First-principles data

crystal & system & functional & remark & energy of the heaped or upright form less the flat-lying form [eV] \\
\hline
4-atom iron nucleus on the clean NiAl(110) surface & before reaction with the surface & RPBE & the same calculation in r2SCAN+rVV10 missed its lab check & 0.33 \\
a 4-atom Bi cluster on Ru(0001), with a full layer of H in fcc hollows & unreacted with the surface & RPBE & the same calculation in r2SCAN+rVV10 missed its lab check & 0.92 \\